According to PBEsol, Cs2Rb2BeAsP [#160] has a bulk modulus B of 15 GPa.
According to PBEsol, intermetallic BaMgIn2 [#225] has a formation energy from the elements of -0.31 eV per atom.
According to PBEsol, LuScN2 [C2/m] has a bulk modulus B of 196 GPa.
According to HSE06, intermetallic NiCuIn [#38] has a bulk modulus B of 100 GPa.
At the PBEsol level, Rb2CdF2I2 [#139] (remark: without LO-TO splitting) shows an ω_max(Γ) of 201 cm⁻¹.
According to HSE06, hexagonal close-packed Pb (initial structure: hcp) has a calculated band gap E_g of 0.00 eV. In experiments on Pb (phase not stated), the band gap is 0 eV (a metal, no gap).
At the evGW@r2SCAN level, GaAlS2Se [#8] (uniaxially strained by +1.2% along [010]) shows a calculated direct gap E_g,dir of 3.904 eV.
At the PBEsol level, Au4TeSe5 [#87] (lattice fixed to that of Ag4TeSe5) shows an electronic DOS in a window of about ±0.2 eV centered on the Fermi energy of 0.429 states/eV per atom.